compound	case	theory	remark	result
gas-phase reaction BH2(nPr) → BH3 + propene	-	ωB97M-V//PBE0-D3(BJ)	not checked against measurements	ΔH_298K for the reaction 130.7 kJ mol⁻¹; reaction Gibbs free energy at 298 K and 1 bar 89 kJ mol⁻¹; reaction Gibbs free energy at 500 K and 1 bar 61 kJ mol⁻¹; reaction Gibbs free energy at 700 K and 1 bar 33 kJ mol⁻¹
gas-phase reaction Ta(OEt)5 + H2O → Ta(OH)(OEt)4 + EtOH	-	ωB97M(2)//PBE0-D3(BJ)	not checked against measurements	ΔH_298K for the reaction 14.4 kJ mol⁻¹
beta-Si3N4	substitutional phosphorus on the nitrogen site (P(N)), N site in a shell of 3 Si, mean radius 1.74 Å, charge states -1 and -2 with net moments of 1 μB and 0 μB respectively, the -1 state being metastable	HSE06	one charge is never the lowest (negative U); such values missed their lab check	luminescence band width at 0 K for capture of an electron by the defect with charge -1 0.58 eV; PL band width W(0 K) for hole capture by the -2 state 0.52 eV
Sc-doped polar orthorhombic Hf0.5Zr0.5O2 (Pca2₁) with Sc on 6.25% of cation sites and charge-compensating vacancies on 1.56% of O sites	ε = +3% (biaxial), (111) film, Hf15Zr15Sc2O63 SQS supercell, uniform P reversal, oxygen moving across the cation planes via a Pbcm structure	LDA	not checked against measurements	ferroelectric switching barrier 168.3 meV per formula unit; energy of the polarization-reversed state with respect to the starting state, for a fixed dopant arrangement -6.7 meV per formula unit; Ps = ΔP/2 along the c axis 72.7 μC/cm²